{"formula": "MnP-type NiGe", "case": "(001)-oriented surface, 8.8 Å film", "xc": "DFT-PBEsol", "work function φ [eV]": 4.43}